| Crystal | Space group | Theory | Width of the energy range where the principal components of Re ε differ in sign [eV] | avg. Im ε_inter for λ from 800 to 2500 nm |
|---|---|---|---|---|
| LaB2C2 | I4/mcm | DFT (r2SCAN) | 0.32 | 1.0 |
| Y5MgAu6 | Immm | DFT (r2SCAN) | 0.00 | 31 |
| Hf2MoB2 | P4/mbm | DFT (r2SCAN) | 0.00 | 31 |
| Pd4AlSi | Pnma | DFT (r2SCAN) | 0.00 | 27 |
| ordered Zr2Te2.5Se0.5 | C2/m | r2SCAN+rVV10 | 0.32 | 16 |
| BaAg2Si2 | P4/nmm | DFT (r2SCAN) | 0.00 | 25 |
| Y3Au2Ga | P4/mmm | DFT (r2SCAN) | 0.00 | 38 |
| SrAg6Al2 | P4/mmm | DFT (r2SCAN) | 0.00 | 47 |